r²SCAN with half a core hole run on non-crystalline In–Ga–Zn oxide with [In]:[Ga]:[Zn] = 1:3:2, O atom (neighbours Ga at 1.81 Å (which has 4 O), Ga at 1.86 Å (4 O), Zn at 1.97 Å (4 O)), sample 6, generated by quenching, no defect introduced, smeared by 1 eV, energy axis anchored to the peak position measured for ZnO (remark: not checked against measurements; a learned potential made the glass) finished: oxygen K-shell absorption cross-section σ at the spectrum's only peak = 1.13 Mb
HSE06-D3(BJ)//r²SCAN+rVV10 run on fluorinated (010)-oriented beta-phase Ga₂O₃, fluorine areal density 11.6×10¹⁴ cm⁻², ligand transfer F* + AlH(CH3)2 → H* + AlF(CH3)2, which hands H to a top Ga atom (originally bonded to 3 F and 2 O), A = 1.37 nm² per surface cell (remark: not checked against measurements; the surface is metastable, as it has a lower form) finished: ΔE of the deepest bound state found vs. the separated reactants = -3.37 eV, reaction energy from the most stable bound state found to the separated products = 2.08 eV
HSE06 run on MgO, F substitutional on O neighboring a N substitutional on O (F_O–N_O), charge +1, spin 1/2, about C2 symmetry, nucleus: Mg with 5 O at 2.05 to 2.11 Å and 1 N at 2.17 Å, 2.17 Å from the atom with the most spin, mean of 2 alike (remark: the isotropic part lacks core polarization) finished: ²⁵Mg HFC principal component Aii (smallest in magnitude) = -2.70 MHz, intermediate-magnitude principal value of the ²⁵Mg hyperfine tensor = -2.71 MHz, largest-magnitude ²⁵Mg A-tensor eigenvalue = -8.04 MHz
r²SCAN run on AlN (P63mc), ordered alloy with Sn on 1 of 8 Al sites, wurtzite structure, neutral Al7SnN8 cell of symmetry Cm, in tension along [0001], other stresses relaxed (remark: the cell distorts with no load, and only one orientation of that was followed) finished: dilatation at 1% applied strain in tension = 0.6 %, dilatation at 2.5% applied strain in tension = 1.5 %, dilatation at 5% applied strain in tension = 3.2 %, dilatation at 7.5% applied strain in tension = 5.0 %, dilatation at 10% applied strain in tension = 7.0 %, dilatation at 11.2% applied strain in tension = 8.1 %
ωB97M-V/SMD//B3LYP-D4 run on fourth intermediate in the aqueous cleavage of the Si-O bond of SiF3-OHf(OH)3 (a cluster model of a silicate of Hf) by water, 3 further explicit waters, in pure water, associative path; at this point: adduct finished: Si-O Wiberg bond order (bond to the leaving group) = 0.43, central Si atomic charge (IAO) = 1.94 e, net atomic charge of the leaving O from IAO population analysis = -0.82 e
RPBE//rev-vdW-DF2 run on *Al(N(CH₃)₂)3Cl → *Al(N(CH₃)₂)2Cl + *N(CH₃)₂ on Ni₂Al₃(10-11) (Al-terminated) finished: forward barrier Ea,fwd, referenced to the adsorbed reactant = 0.53 eV
HISS run on O interstitial defect in the vicinity of the orthorhombic Hf₀.₅Zr₀.₅O₂(100)/a-Al₂O₃ interface, 4.4 Å into the amorphous Al2O3 from interface 1, bonded to 3 Al at charge 0, bonded to 3 Al at charge -2, Fermi level at the VBM of orthorhombic Hf0.5Zr0.5O2, against O2 molecules (remark: one site in one model; not converged with the cell's size; its depth differs with its charge; not checked against measurements) finished: E_form(q = -2) = 6.94 eV
harmonic transition-state theory on r²SCAN+rVV10//rev-vdW-DF2 run on AlF* + H* → Al* + HF* on the Pt(111) surface (remark: the same calculation in rev-vdW-DF2 missed its lab check on barriers; no saddle, and the path may rise further) finished: 200 °C forward rate constant per site at unit coverages, log10(k/s⁻¹) = -13.5, 300 °C forward rate constant per site at unit coverages, log10(k/s⁻¹) = -8.3, 400 °C forward rate constant per site at unit coverages, log10(k/s⁻¹) = -4.8, log10 of the reverse rate constant in s⁻¹ at 300 °C, per site at unit coverages = 13.1
rev-vdW-DF2 with HSE06 band edges run on rutile MgF₂ (P4₂/mnm, No. 136), C substitutional on Mg (C_Mg), atoms exchanged with reservoirs of the pure elements (remark: not checked against measurements) finished: formation energy (EF = Eg/2) = 12.61 eV, most stable charge state with the Fermi level at midgap = 0.00 e
r²SCAN run on amorphous In-Ga-O with In:Ga = 1:5, O atom (bonded to 1 In and 2 Ga; 3.02 Å from the defect) at an O vacancy holding two H (charge +2; as one H on metal and a hydroxyl; the missing O was bonded to 3 Ga; nearest metals Ga at 1.8 Å, Ga at 2.1 Å, Ga at 2.1 Å, Ga at 3.1 Å and Ga at 3.6 Å) (remark: such values missed their lab check; a learned potential made the glass) finished: C_Q(¹⁷O) = 5.36 MHz, quadrupolar asymmetry = 0.40
HSE06 run on As on Ga's site with added H near the interface of Al2O3 on cation-terminated In0.5Ga0.5As(001), 3.1 Å into the In0.5Ga0.5As from interface 1, the upper cation-terminated (001) face of In0.5Ga0.5As against Al2O3 (remark: one site in one model; its depth differs with its charge) finished: net spin polarization N↑ − N↓ in charge state -1 = 0.00 Bohr magnetons
r²SCAN run on interstitial Si near the interface of HfO2/SiO2 on Si(001), 2.6 Å into the amorphous SiO2 from interface 1, the upper (001) face of Si against SiO2, bonded to 2 O at charge +2, bonded to 1 O + 2 Si at charge -2 (remark: one site in one model; one charge is only metastable; includes a wider rearrangement of the stack; the defect moves or rebonds away from this site; its depth differs with its charge; the same calculation in HSE06 missed its lab check) finished: thermodynamic charge-state transition energy (+2/0) from the top of the silicon valence band = -0.63 eV
LC-ωPBE-D3(BJ)/SMD//B3LYP-D4 run on reaction SiF₃(Si(GeH₃)₂(SiH₃))(aq) + H₂O₂(aq) → SiF₃(OSi(GeH₃)₂(SiH₃))(aq) + H₂O(aq), 1 molar in pure water, molecules treated as undissociated, explicit solvent omitted (remark: checked against only a few measurements) finished: G(products) − G(reactants) at 25 °C = -489.9 kJ/mol
ωB97X-D3(BJ) run on vapor-phase ligand metathesis of SiF₂(CH₃)₂ with Al(CH₃)₃ giving SiF(CH₃)₃ and Al(CH₃)₂F finished: Si–F bond distance (reacting bond, first reactant) = 1.60 angstrom, Mayer's bond order for the reacting silicon-fluorine bond in the first-listed reactant = 1.10, Hirshfeld charge of Si in the first reactant = 0.52 e, bond distance d(Al–C) (reactant 2, reacting bond) = 1.96 angstrom, MBO of the reacting Al–C bond in reactant 2 = 1.05, Hirshfeld charge on Al in the second reactant = 0.59 e
r²SCAN ΔSCF on r²SCAN+rVV10 geometries run on Ge(100)(2×1) with 0.5 ML OH and 0.5 ML H paired on each dimer, with OH confined to one side of the row, surface O atom (bonded to H and Ge, and to Mo of the adsorbate; donating an H bond to O; 0.1 Å below the adsorbate-free surface's top heavy atom) beside intact adsorbed MoO2Cl2, areal coverage of 0.78 per square nanometer (remark: its lab check passed, but had no case like this) finished: BE(O 1s) relative to E_vac of the surface prior to adsorption (single-line experimental calibration) = 536.77 eV
DD-RSH-CAM run on zircon (ZrSiO₄), W substitutional on Zr (W_Zr) finished: max. stable charge state q = 2 e